Relaxed structures from a DFT study of these cases:
- the reaction Zr(C2H5)* + F* + C2H6(g) → Zr(C2H5)2* + HF(g) at a top Zr atom (originally bonded to 6 F) on amorphous ZrF4
- the reaction Zr(C2H5)2* + 2 F* → Zr vacancy + ZrF2(C2H5)2(g) at a top Zr atom (originally bonded to 6 F) on amorphous ZrF4
- the reaction Zr* + 4 F* → Zr vacancy + ZrF4(g) at a top Zr atom (originally bonded to 6 F) on amorphous ZrF4
- the reaction Zr* + 4 F* + 2 C2H6(g) → Zr vacancy + ZrF2(C2H5)2(g) + 2 HF(g) at a top Zr atom (originally bonded to 6 F) on amorphous ZrF4
- the reaction Zr(C2H5)* + F* + Zn(C2H5)2(g) → Zr(C2H5)2* + ZnF(C2H5)(g) at a top Zr atom (originally bonded to 6 F) on amorphous ZrF4
- the reaction Zr* + 4 F* + 2 Zn(C2H5)2(g) → Zr vacancy + ZrF2(C2H5)2(g) + 2 ZnF(C2H5)(g) at a top Zr atom (originally bonded to 6 F) on amorphous ZrF4
- a top Zr atom (originally bonded to 6 F) carrying 1 C2H5 (the surface has 1 F fewer) on amorphous ZrF4
- a top Zr atom (originally bonded to 6 F) carrying 2 C2H5 (the surface has 2 F fewer) on amorphous ZrF4

They can include metastable forms and reference structures, such as a clean host or a free molecule. Learned potentials proposed many of the starting structures, and made any amorphous part.

A slab (C4F82H10Zr21), relaxed in r2SCAN+rVV10 with the first 29 atoms held:
117
Lattice="11.8 0 0 0 11.8 0 0 0 32.5" pbc="T T F"
F 5.17 3.667 6
F 0.532 4.225 6.299
F 5.885 0.834 6.603
F 3.021 1.759 6.646
F 0.841 9.251 6.901
F 9.832 0.775 7.142
Zr 4.769 2.257 7.186
F 8.232 7.753 7.41
F 10.081 3.403 7.685
F 5.358 6.38 7.696
F 0.776 6.566 7.722
Zr 11.765 4.638 8.037
F 10.121 5.927 7.964
F 6.467 2.883 8.49
F 3.026 7.664 8.563
Zr 1.106 8.451 8.568
F 0.235 2.608 8.72
F 3.941 3.478 8.74
F 10.767 8.273 8.673
F 2.725 10.107 8.707
Zr 10.246 1.605 8.767
F 4.37 0.72 8.857
F 1.751 4.505 8.991
F 11.655 0.06 9.06
Zr 8.93 7.241 9.077
F 4.989 9.115 9.229
Zr 4.928 7.051 9.395
F 8.822 0.213 9.552
F 8.221 5.291 9.582
F 6.932 7.449 9.729
F 8.904 2.829 9.791
F 8.544 9.285 9.762
Zr 4.125 10.9 9.959
F 6.296 10.952 10.036
F 11.157 4.884 10.094
F 5.762 5.2 10.102
F 3.415 5.932 10.142
F 0.651 9.701 10.094
Zr 7.028 3.528 10.336
F 0.812 7.111 10.257
Zr 3.122 3.926 10.572
F 2.229 11.671 10.556
F 10.871 1.408 10.849
F 2.182 2.31 10.873
F 5.016 3.038 10.899
F 9.991 7.07 10.884
F 7.043 1.676 11.008
F 10.281 10.584 11.143
Zr 8.097 10.821 11.08
Zr 0.275 11.544 11.118
F 3.524 9.534 11.375
F 1.441 4.756 11.489
F 4.976 7.501 11.478
F 4.47 0.276 11.596
Zr 11.653 6.079 11.805
F 7.642 4.076 12.181
F 2.494 7.263 12.335
F 8.29 9.224 12.324
F 8.885 0.353 12.38
F 3.841 4.644 12.372
F 10.051 5.052 12.545
F 0.804 10.218 12.545
F 6.573 11.082 12.491
F 0.68 0.993 12.707
F 11.653 7.885 12.765
F 8.058 6.645 13.038
Zr 3.93 8.31 13.113
F 0.517 5.53 13.596
F 6.031 8.41 13.568
F 4.406 10.273 13.611
Zr 5.198 0.463 13.681
F 5.026 2.516 13.663
F 3.124 0.721 13.834
F 9.193 2.591 13.875
F 10.545 10.831 13.907
F 6.159 4.924 14.048
F 2.608 3.1 14.089
Zr 8.404 4.728 14.118
F 7.127 1.085 14.159
F 4.319 6.648 14.212
F 2.329 8.93 14.261
Zr 7.946 8.32 14.352
Zr 9.159 0.582 14.518
Zr 4.18 4.459 14.458
F 9.973 8.394 14.525
Zr 0.191 9.315 14.481
F 8.181 10.471 14.557
Zr 1.358 1.483 14.733
F 1.17 11.187 14.859
F 11.091 1.147 15.032
F 10.189 4.886 15.085
F 0.426 3.269 15.173
F 2.559 5.379 15.28
F 8.167 6.446 15.335
F 0.619 7.459 15.315
F 5.126 0.09 15.51
F 7.771 3.779 15.615
Zr 0.377 5.355 15.841
F 7.074 8.629 15.99
F 4.644 3.734 16.12
F 11.449 9.714 16.24
F 8.782 0.67 16.342
F 2.126 1.388 16.433
H 10.25 6.977 16.775
H 2.19 3.77 17.195
C 10.909 6.331 17.371
C 1.372 4.393 17.57
H 11.565 2.929 17.849
H 10.252 5.567 17.808
H 0.575 7.811 18.023
H 1.848 5.2 18.146
C 0.435 3.562 18.444
C 11.614 7.149 18.446
H 10.921 7.791 18.998
H 0.985 2.886 19.105
H 11.603 4.192 19.069
H 0.31 6.506 19.175

A slab (C4F82H10Zr21), relaxed in r2SCAN+rVV10 with the first 29 atoms held:
117
Lattice="11.8 0 0 0 11.8 0 0 0 32.5" pbc="T T F"
F 5.17 3.667 6
F 0.532 4.225 6.299
F 5.885 0.834 6.603
F 3.021 1.759 6.646
F 0.841 9.251 6.901
F 9.832 0.775 7.142
Zr 4.769 2.257 7.186
F 8.232 7.753 7.41
F 10.081 3.403 7.685
F 5.358 6.38 7.696
F 0.776 6.566 7.722
Zr 11.765 4.638 8.037
F 10.121 5.927 7.964
F 6.467 2.883 8.49
F 3.026 7.664 8.563
Zr 1.106 8.451 8.568
F 0.235 2.608 8.72
F 3.941 3.478 8.74
F 10.767 8.273 8.673
F 2.725 10.107 8.707
Zr 10.246 1.605 8.767
F 4.37 0.72 8.857
F 1.751 4.505 8.991
F 11.655 0.06 9.06
Zr 8.93 7.241 9.077
F 4.989 9.115 9.229
Zr 4.928 7.051 9.395
F 8.822 0.213 9.552
F 8.221 5.291 9.582
F 6.929 7.454 9.742
F 8.906 2.826 9.793
F 8.545 9.29 9.772
Zr 4.12 10.897 9.96
F 6.295 10.956 10.044
F 11.179 4.895 10.093
F 5.763 5.203 10.1
F 3.412 5.922 10.119
F 0.644 9.7 10.097
F 0.805 7.114 10.248
Zr 7.031 3.533 10.342
Zr 3.122 3.918 10.565
F 2.228 11.66 10.557
F 2.179 2.297 10.814
F 10.873 1.402 10.855
F 5.019 3.03 10.882
F 9.998 7.059 10.875
F 7.048 1.682 11.018
Zr 8.097 10.833 11.077
Zr 0.276 11.541 11.115
F 10.269 10.587 11.159
F 3.506 9.522 11.374
F 1.452 4.744 11.498
F 4.923 7.481 11.492
F 4.463 0.252 11.608
Zr 11.677 6.092 11.816
F 7.645 4.141 12.168
F 3.886 4.664 12.338
F 2.404 7.271 12.282
F 8.229 9.242 12.334
F 8.87 0.394 12.361
F 10.096 5.019 12.517
F 6.562 11.073 12.505
F 0.778 10.211 12.555
F 0.749 0.991 12.676
F 11.587 7.892 12.776
F 8.129 6.715 13.047
Zr 3.848 8.268 13.118
F 5.039 2.472 13.568
F 0.593 5.563 13.612
F 5.941 8.306 13.613
F 4.369 10.212 13.62
Zr 5.218 0.419 13.685
F 3.168 0.66 13.88
F 9.186 2.71 13.892
F 2.617 3.032 13.871
F 10.533 10.922 13.892
F 7.13 1.151 14.138
F 6.157 4.932 14.05
Zr 8.433 4.864 14.107
F 4.136 6.565 14.209
F 2.223 8.837 14.296
Zr 4.21 4.348 14.408
Zr 7.86 8.418 14.379
Zr 9.157 0.679 14.492
F 9.875 8.52 14.522
Zr 0.1 9.356 14.486
F 8.162 10.582 14.537
Zr 1.402 1.488 14.706
F 11.116 1.278 14.924
F 1.152 11.208 14.859
F 10.171 5.414 14.987
F 0.628 3.316 15.266
F 0.262 7.482 15.34
F 2.591 5.032 15.426
F 7.949 6.581 15.352
F 5.22 0.006 15.506
F 7.903 3.962 15.672
Zr 0.457 5.39 15.864
F 4.732 3.505 15.999
F 7.002 8.842 16
F 11.384 9.822 16.238
F 8.845 0.766 16.328
F 2.23 1.417 16.383
H 10.331 3.755 16.88
H 2.256 7.008 17.06
C 11.02 4.418 17.418
C 1.499 6.377 17.552
H 10.392 5.201 17.866
H 0.758 2.988 18.047
H 0.042 7.937 17.995
H 2.059 5.588 18.073
C 11.783 3.63 18.482
C 0.663 7.206 18.519
H 11.12 2.97 19.05
H 11.796 6.578 19.112
H 0.478 4.29 19.194
H 1.284 7.769 19.223

A slab (C4F82H10Zr21), relaxed in r2SCAN+rVV10 with the first 29 atoms held:
117
Lattice="11.8 0 0 0 11.8 0 0 0 32.5" pbc="T T F"
F 5.17 3.667 6
F 0.532 4.225 6.299
F 5.885 0.834 6.603
F 3.021 1.759 6.646
F 0.841 9.251 6.901
F 9.832 0.775 7.142
Zr 4.769 2.257 7.186
F 8.232 7.753 7.41
F 10.081 3.403 7.685
F 5.358 6.38 7.696
F 0.776 6.566 7.722
Zr 11.765 4.638 8.037
F 10.121 5.927 7.964
F 6.467 2.883 8.49
F 3.026 7.664 8.563
Zr 1.106 8.451 8.568
F 0.235 2.608 8.72
F 3.941 3.478 8.74
F 10.767 8.273 8.673
F 2.725 10.107 8.707
Zr 10.246 1.605 8.767
F 4.37 0.72 8.857
F 1.751 4.505 8.991
F 11.655 0.06 9.06
Zr 8.93 7.241 9.077
F 4.989 9.115 9.229
Zr 4.928 7.051 9.395
F 8.822 0.213 9.552
F 8.221 5.291 9.582
F 6.931 7.45 9.732
F 8.903 2.828 9.791
F 8.544 9.286 9.769
Zr 4.125 10.899 9.959
F 6.297 10.951 10.042
F 11.173 4.891 10.092
F 5.76 5.199 10.098
F 3.412 5.931 10.133
F 0.652 9.704 10.096
Zr 7.025 3.528 10.332
F 0.815 7.116 10.265
Zr 3.116 3.925 10.565
F 2.234 11.669 10.556
F 2.171 2.31 10.846
F 10.875 1.409 10.851
F 5.011 3.033 10.891
F 9.997 7.076 10.88
F 7.043 1.679 11.012
F 10.283 10.591 11.15
Zr 8.101 10.825 11.081
Zr 0.282 11.548 11.119
F 3.522 9.532 11.377
F 1.448 4.76 11.508
F 4.969 7.498 11.483
F 4.472 0.27 11.599
Zr 11.654 6.081 11.819
F 7.622 4.095 12.173
F 3.867 4.666 12.342
F 2.484 7.258 12.347
F 8.296 9.237 12.337
F 8.887 0.367 12.375
F 10.039 5.04 12.494
F 6.579 11.087 12.497
F 0.795 10.224 12.555
F 0.716 0.998 12.697
F 11.641 7.891 12.776
F 8.075 6.665 13.039
Zr 3.923 8.306 13.118
F 5.018 2.51 13.644
F 0.482 5.53 13.625
F 6.031 8.412 13.572
F 4.406 10.266 13.613
Zr 5.203 0.456 13.683
F 3.139 0.704 13.851
F 9.169 2.625 13.862
F 10.542 10.854 13.928
F 2.58 3.086 13.988
F 6.154 4.922 14.046
Zr 8.397 4.754 14.096
F 7.128 1.105 14.16
F 4.326 6.651 14.218
F 2.32 8.93 14.27
Zr 4.171 4.446 14.416
Zr 7.94 8.344 14.362
Zr 9.158 0.611 14.507
F 9.963 8.419 14.546
Zr 0.182 9.327 14.493
F 8.177 10.504 14.565
Zr 1.379 1.498 14.735
F 1.159 11.21 14.873
F 11.097 1.224 14.952
F 10.184 4.97 15.004
F 2.526 5.345 15.156
F 8.131 6.473 15.339
F 0.577 7.471 15.321
F 0.52 3.279 15.351
F 5.154 0.075 15.512
F 7.796 3.826 15.628
Zr 0.369 5.383 15.915
F 7.08 8.67 16.004
F 4.591 3.702 16.085
F 8.829 0.721 16.342
F 11.46 9.728 16.258
F 2.202 1.4 16.412
H 10.057 6.91 16.973
H 10.924 4.063 17.237
H 2.408 4.2 17.305
H 9.317 4.7 17.444
C 10.832 6.276 17.402
H 2.225 5.915 17.587
C 1.687 4.946 17.661
C 10.343 4.886 17.752
H 11.33 6.796 18.218
H 10.471 4.626 18.8
C 1.35 4.66 19.116
H 0.85 3.695 19.225
H 0.697 5.421 19.548
H 2.251 4.621 19.735

A slab (C4F82H10Zr21), relaxed in r2SCAN+rVV10 with the first 29 atoms held:
117
Lattice="11.8 0 0 0 11.8 0 0 0 32.5" pbc="T T F"
F 5.17 3.667 6
F 0.532 4.225 6.299
F 5.885 0.834 6.603
F 3.021 1.759 6.646
F 0.841 9.251 6.901
F 9.832 0.775 7.142
Zr 4.769 2.257 7.186
F 8.232 7.753 7.41
F 10.081 3.403 7.685
F 5.358 6.38 7.696
F 0.776 6.566 7.722
Zr 11.765 4.638 8.037
F 10.121 5.927 7.964
F 6.467 2.883 8.49
F 3.026 7.664 8.563
Zr 1.106 8.451 8.568
F 0.235 2.608 8.72
F 3.941 3.478 8.74
F 10.767 8.273 8.673
F 2.725 10.107 8.707
Zr 10.246 1.605 8.767
F 4.37 0.72 8.857
F 1.751 4.505 8.991
F 11.655 0.06 9.06
Zr 8.93 7.241 9.077
F 4.989 9.115 9.229
Zr 4.928 7.051 9.395
F 8.822 0.213 9.552
F 8.221 5.291 9.582
F 6.93 7.468 9.72
F 8.896 2.818 9.786
F 8.558 9.289 9.77
Zr 4.131 10.896 9.953
F 6.308 10.949 10.038
F 11.128 4.903 10.068
F 5.797 5.23 10.099
F 0.647 9.7 10.09
F 3.447 5.897 10.193
F 0.806 7.109 10.234
Zr 7.032 3.544 10.333
Zr 3.078 3.896 10.584
F 2.247 11.641 10.583
F 2.136 2.268 10.802
F 10.876 1.406 10.853
F 5.007 3.118 10.932
F 9.97 7.075 10.886
F 7.01 1.698 11.023
Zr 8.107 10.825 11.08
Zr 0.285 11.546 11.135
F 10.279 10.592 11.162
F 1.378 4.734 11.439
F 3.569 9.547 11.399
F 4.972 7.493 11.484
F 4.513 0.295 11.572
Zr 11.642 6.103 11.775
F 7.728 4.111 12.135
F 2.47 7.297 12.245
F 8.263 9.236 12.332
F 8.866 0.382 12.376
F 10.109 4.994 12.518
F 0.808 10.182 12.54
F 6.562 11.05 12.504
F 3.568 4.35 12.555
F 0.684 0.956 12.733
F 11.581 7.907 12.741
F 8.166 6.712 13.029
Zr 3.894 8.274 13.122
F 0.617 5.648 13.539
Zr 5.214 0.444 13.647
F 3.119 0.769 13.645
F 5.982 8.366 13.592
F 5.134 2.519 13.651
F 4.364 10.254 13.657
F 9.21 2.658 13.894
F 6.236 4.908 13.922
F 10.578 10.889 13.895
Zr 8.448 4.845 14.076
F 4.258 6.541 14.136
F 7.128 1.065 14.178
F 2.27 8.769 14.309
Zr 7.897 8.401 14.376
Zr 9.21 0.647 14.505
F 9.906 8.482 14.533
Zr 0.14 9.302 14.48
F 8.21 10.544 14.547
F 0.755 3.289 14.643
Zr 4.341 4.351 14.571
Zr 1.464 1.387 14.799
F 1.271 11.11 14.82
F 11.152 1.216 14.997
F 10.191 5.413 14.972
F 3.145 2.72 15.086
F 2.565 5.118 15.218
F 7.954 6.546 15.328
F 0.286 7.437 15.338
F 4.987 0.193 15.489
F 7.917 3.934 15.637
Zr 0.467 5.269 15.707
F 7.03 8.808 15.999
F 11.435 9.8 16.224
F 8.831 0.753 16.327
F 5.052 4.361 16.299
H 10.572 3.249 16.427
F 1.614 1.228 16.655
C 11.179 3.904 17.064
H 2.088 6.899 17.146
C 1.395 6.132 17.519
H 0.105 3.255 17.573
H 9.704 5.435 17.601
H 2.779 4.469 17.862
C 10.283 4.629 18.067
H 0.606 6.674 18.059
C 2.125 5.144 18.425
H 9.548 3.954 18.514
H 10.862 5.074 18.877
H 1.426 4.52 18.984
H 2.767 5.65 19.152
